Computed values

Mg5ZnO6 (Cmmm)
functional: PBE+D4
hole eff. mass (directional harmonic avg.): 0.842 m₀

GaSi (P63mc), under 2 GPa
functional: r2SCAN
remark: doubtful
c lattice constant: 7.076 angstrom

CrN3NbZr (I4mm)
functional: SevenNet-0 (machine-learned potential)
remark: not the ground state
B_0: 271 GPa

AsPSi2, freestanding sheet
functional: PBEsol
IP: 5.66 eV

Hf2S3Se5Zr2 (P3m1)
functional: PBE+D3(BJ)
cell volume per atom: 23.3 Å^3/atom

CdMgTe3Zn (P3m1)
functional: HSE06@PBE
computed VBM–CBM gap: 1.68 eV

B27 SiTi, uniaxially strained by +2.4% along [001], zero transverse strain
functional: MACE-MPA-0 (machine-learned potential)
energy difference ΔE with respect to the unstrained lattice: 6.940 meV atom⁻¹
uniaxial tensile stress (negative in compression): 6.154 GPa

GaInSSe, freestanding sheet
functional: LDA
unit cell dimension a: 3.732 angstrom
mean nearest-neighbour (NN) spacing: 2.473 angstrom
z_max − z_min of the atomic positions: 4.972 angstrom

O6Pb2TaZr (P4/mmm)
functional: r²SCAN+rVV10
computed VBM–CBM gap: 0.00 eV

BGaNP (P-6m2)
functional: PBE+D3(BJ)
cell volume per atom: 14.8 Å^3/atom

Ba2O6TaZr (P4/mmm), under 7.5 GPa
functional: PBEsol
unit cell dimension a: 4.072 angstrom
c lattice constant: 8.171 angstrom
density: 7.879 g/cm3
mean nearest-neighbour (NN) spacing: 2.192 angstrom
min. O–1NN distance: 1.995 angstrom
maximum first-shell bond length around oxygen: 2.090 angstrom

hcp Co, (0001) plane strained biaxially by +1.6%, remaining dimensions unchanged
functional: PW91
magnetic moment per atom: 1.56 μB per atom
lab value: unstrained Co (hcp, P63/mmc): saturation moment per atom = 1.7 μB

HfO4Zr (P-4m2), (001) plane strained biaxially by -0.8%
functional: PET-MAD-S 1.6 (machine-learned potential)
energy difference ΔE with respect to the unstrained lattice: 2.660 meV atom⁻¹
direction-averaged in-plane stress σ_ip (positive for tension): -4.807 GPa

Al3Ga5Te8 (P3m1)
functional: HSE06@PBE
computed lowest direct bandgap: 1.509 eV

PbSi2Sn2 (R3m)
functional: r2SCAN
cell volume per atom: 30.0 Å^3/atom

gamma-N4Si3
functional: r2SCAN
remark: doubtful: it includes the strain energy of another functional's geometry
energy per atom referenced to the P31c structure: 163.2 meV atom⁻¹